Compound; Symmetry; Functional; Result
AgPS4; P-1; r²SCAN+rVV10 shifted to the HSE06 gap; "static refractive index n(0) 2.70; high-frequency dielectric constant 7.30; refractive index at 589 nm 3.62; long-wavelength birefringence 0.972; birefringence Δn at 589 nm 2.912; direct optical absorption onset E_onset at 1 μm⁻¹ 1.58 eV"
SmTe2; P4/nmm; r²SCAN+rVV10; "occupation n_5d per Sm atom 2.0; occupation n_5s per Te atom 1.8; tellurium 5s band centre (filled states only, Fermi level at zero) -11.61 eV; occupation n_5p per Te atom 4.4; tellurium 5p band centre (filled states only, Fermi level at zero) -3.27 eV"
MgZr3Ir4; R-3m; DFT-r2SCAN; calculated band gap 0.00 eV
Mg6NiCu5; Immm; DFT-r2SCAN; "optical reflectivity R at 450 nm 77 %; optical reflectivity R at 550 nm 78 %; optical reflectivity R at 633 nm 71 %; optical reflectivity R at 650 nm 71 %"
C12H14O16Zn3; P-1; r²SCAN+rVV10; effective hole mass mh parallel to [110] 4.5 m_0
La3Ga4Ge4; P2/m; DFT-r2SCAN; "stiffness matrix element C44 57.6 GPa; stiffness matrix element C55 51.4 GPa; stiffness matrix element C66 57.7 GPa; stiffness matrix element C15 0.0 GPa; stiffness matrix element C25 11.5 GPa; stiffness matrix element C35 -6.2 GPa"
YPtIn4; Cmcm; DFT-r2SCAN; resistivity–mean free path product along the worst axis 43.9 ×10⁻¹⁶ Ω m²
Rb2HgF6; Fm-3m; DFT-r2SCAN; volume 18.2 A^3/atom
Lu2W3O12; Pbcn; r²SCAN shifted to the HSE06 gap; "static refractive index n(0) 1.72; high-frequency dielectric constant 2.97; refractive index at 589 nm 1.75; long-wavelength birefringence 0.006; birefringence Δn at 589 nm 0.007; Abbe value 37"
Ba4IrAg3; Pm; DFT-r2SCAN; enthalpy of formation -0.22 eV atom⁻¹
AuAsO3; C2/m; DFT-r2SCAN; "distance between the nearest arsenic and oxygen atoms 1.81 Å; distance between the nearest gold and oxygen atoms 2.08 Å"
Am; Fm-3m; DFT-r2SCAN; Am-site μ_spin magnitude (incl. SOC) 6.75 μB
KPbTbBr6; P-31c; r²SCAN+rVV10; "distance between the nearest terbium and bromine atoms 2.81 Å; distance between the nearest lead and bromine atoms 3.02 Å; distance between the nearest potassium and bromine atoms 3.24 Å"
Li5Cu4P6; Immm; DFT-r2SCAN; resistivity–mean free path product along the worst axis 24.2 ×10⁻¹⁶ Ω m²
Ba2SrGe12O27; C2; DFT-r2SCAN; "elastic shear modulus 47.0 GPa; Young's modulus 122 GPa; Poisson's ratio ν 0.30; mass per unit volume 5.02 g/cm³; bulk modulus B 98.7 GPa; universal elastic anisotropy (AU) 0.16"
SrPtH2Cl8; P-1; r²SCAN+rVV10; "distance between the nearest hydrogen and chlorine atoms 1.36 Å; distance between the nearest platinum and chlorine atoms 2.33 Å; distance between the nearest strontium and chlorine atoms 2.86 Å"